{"compound": "GdTe3", "space_group": "Cmcm", "system": "sheet, 1-layer-thick film", "method": "rVV10+SOC", "net magnetic moment [μB/atom]": 1.73}
{"compound": "CoPdNi5", "space_group": "R3m", "method": "r²SCAN", "net magnetic moment [μB/atom]": 0.85}
{"compound": "Fe3SnGe", "system": "(10-11) film, film thickness ~8 Å, plane indexed on the ordered lattice, Ru replacing the outermost Fe atoms", "method": "PBEsol", "net magnetic moment [μB/atom]": 0.97}
{"compound": "Cs2NaMnH6", "space_group": "P-3m1", "method": "HSE06", "net magnetic moment [μB/atom]": 0.20}
{"compound": "TaTi3Co12", "space_group": "Immm", "method": "PBEsol", "net magnetic moment [μB/atom]": 0.68}
{"compound": "MnAu3", "system": "(100) film, with a thickness of about 8 Å", "method": "HSE12s", "net magnetic moment [μB/atom]": 1.20}
{"compound": "MnAu4Ag", "space_group": "P4/mmm", "method": "PBEsol", "remark": "not the ground state", "net magnetic moment [μB/atom]": 0.70}
{"compound": "Co7Ga3(100)", "space_group": "C2/m", "system": "11.3 Å thick film", "method": "optPBE-vdW", "remark": "doubtful: the cells may differ in a second way, such as a distortion that only some of them made, so their differences needn't come from the stated change", "net magnetic moment [μB/atom]": 0.78}
{"compound": "Fe3Ga2(10-11)", "space_group": "R-3m", "system": "6.7 Å thick film", "method": "HSE12", "net magnetic moment [μB/atom]": 1.73}
{"compound": "Gd3CuO6(110)", "space_group": "P-1", "system": "11.8 Å thick film", "method": "HSE06", "net magnetic moment [μB/atom]": 2.10}
{"compound": "FeTi2Si2", "space_group": "P4/mbm", "method": "r²SCAN", "net magnetic moment [μB/atom]": 0.38}
{"compound": "Ni4Cu5(100)", "space_group": "I4/mmm", "system": "11.2 Å thick film", "method": "PBEsol", "net magnetic moment [μB/atom]": 0.14}
{"compound": "RhCo4(10-11)", "space_group": "R-3m", "system": "8.8 Å thick film", "method": "r²SCAN", "net magnetic moment [μB/atom]": 1.71}
{"compound": "YFe4Si2(100)", "space_group": "P4_2/mnm", "system": "7.0 Å thick film", "method": "r²SCAN", "net magnetic moment [μB/atom]": 1.43}
{"compound": "CoCu2Al(11-20)", "space_group": "R3m", "system": "3.9 Å thick film", "method": "r²SCAN", "net magnetic moment [μB/atom]": 0.44}
{"compound": "U2Pt2Sn", "space_group": "P4/mbm", "method": "HSEsol", "net magnetic moment [μB/atom]": 0.87}
{"compound": "VCr4Al", "system": "(101) film, thickness ≈ 8 Å, Mn substituted for the outermost Cr", "method": "PBEsol", "remark": "doubtful", "net magnetic moment [μB/atom]": 0.44}
{"compound": "Fe5Ir4(100)", "space_group": "I4/mmm", "system": "7.8 Å thick film", "method": "optPBE-vdW", "net magnetic moment [μB/atom]": 1.52}
{"compound": "Co2Ge3O8(100)", "space_group": "C2/m", "system": "14.3 Å thick film", "method": "r²SCAN+rVV10", "net magnetic moment [μB/atom]": 0.46}
{"compound": "Pt4NiGa(100)", "space_group": "Cmmm", "system": "7.8 Å thick film", "method": "v2-sregTM", "net magnetic moment [μB/atom]": 0.20}
{"compound": "Rh4Co5(110)", "space_group": "I4/mmm", "system": "10.8 Å thick film", "method": "HISS", "net magnetic moment [μB/atom]": 1.70}
{"compound": "Fe4CoAl", "system": "(110) film, thickness ≈ 8 Å, In substituted for the outermost Al", "method": "HSE06", "net magnetic moment [μB/atom]": 2.20}
{"compound": "NpOI", "space_group": "P4/nmm", "system": "sheet, N = 2 layers", "method": "LDA+U", "net magnetic moment [μB/atom]": 1.33}
{"compound": "VMo2(001)", "space_group": "I4/mmm", "system": "4.6 Å thick film", "method": "MVS", "remark": "doubtful", "net magnetic moment [μB/atom]": 0.65}